Calculated properties

Q: What does PBE give for lead zirconate titanate 50/50 (R3m)?
A: The energy relative to the Pmm2 phase is 5.02 meV/atom.

Q: What does MACE-MPA-0 (machine-learned potential) give for Pb2HfTiO6 (P4mm)?
A: The energy relative to the Pmm2 phase is -3.44 meV/atom.

Task: estimate the PBEsol result for Sr2ZrSnO6 (Fm-3m).
Answer: energy relative to the Pmm2 phase -17.78 meV/atom

Q: What does r2SCAN give for ordered PbS0.5Se0.5 (P4/mmm) (remark: doubtful: it includes the strain energy of another functional's geometry)?
A: The energy relative to the Pmm2 phase is 0.03 meV/atom.

Q: What does PBE give for ditantalum pentoxide (Cmmm) (remark: doubtful: it includes the strain energy of another functional's geometry)?
A: The energy relative to the Pmm2 phase is -44.50 meV/atom.

Task: estimate the MACE-MPA-0 (machine-learned potential) result for Ba2SnTiO6 (Fm-3m).
Answer: energy relative to the Pmm2 phase -8.05 meV/atom

Q: What does RPBE give for Ta2S5 (Pbam) (remark: doubtful: it includes the strain energy of another functional's geometry)?
A: The energy relative to the Pmm2 phase is -107.0 meV/atom.

Task: estimate the MACE-MPA-0 (machine-learned potential) result for Ge2ZrTiO6 (P4mm).
Answer: energy relative to the Pmm2 phase -6.46 meV/atom

Task: estimate the r2SCAN result for Au3Sb (P-6m2) (remark: doubtful: it includes the strain energy of another functional's geometry).
Answer: energy relative to the Pmm2 phase 67.45 meV/atom

Q: What does RPBE give for Pb2SnTiO6 (R3m) (remark: doubtful: it includes the strain energy of another functional's geometry)?
A: The energy relative to the Pmm2 phase is 7.78 meV/atom.

Task: estimate the r2SCAN result for Pb2SnTiS6 (Pm) (remark: doubtful: it includes the strain energy of another functional's geometry).
Answer: energy relative to the Pmm2 phase -5.74 meV/atom

Task: estimate the WC result for zinc-blende Si0.5Ge0.5 (remark: doubtful: it includes the strain energy of another functional's geometry).
Answer: energy relative to the Pmm2 phase 9.41 meV/atom